Simulation summary

Crystal & Space group & System & Theory & Remark & Result \\
\hline
WSi$_{2}$ & I4/mmm, tetragonal & Pt diffusing interstitially & r2SCAN & - & magnetic moment of Pt (at the transition state) 0.0 μB; relaxation volume (at the transition state) 31.8 Å³; shortest Pt-Si distance (at the transition state) 2.26 Å; shortest Pt-W distance (at the transition state) 2.58 Å \\
Ti$_{5}$Si$_{3}$ & P6$_{3}$/mcm, hexagonal & Pt$_{Si}$ & r2SCAN & a lower electronic state may exist & magnetic moment of Pt 0.0 μB; relaxation volume 3.7 Å³; shortest Pt-Ti distance 2.63 Å; shortest Pt-Si distance 2.94 Å \\
Ti$_{2}$N & P4$_{2}$/mnm, tetragonal & Pt diffusing interstitially & r2SCAN & - & magnetic moment of Pt (in the lowest state) 0.0 μB; relaxation volume (in the lowest state) 16.7 Å³; shortest Pt-Ti distance (in the lowest state) 2.33 Å; shortest Pt-N distance (in the lowest state) 2.69 Å \\
NiAl & Pm$\bar{3}$m, cubic & vacancy-mediated Pt diffusion, Ni-site substitutional–vacancy pair, vacancy also on the Ni site & r2SCAN & - & magnetic moment of Pt (at the transition state) 0.0 μB; relaxation volume (at the transition state) 9.1 Å³; shortest Pt-Al distance (at the transition state) 2.29 Å \\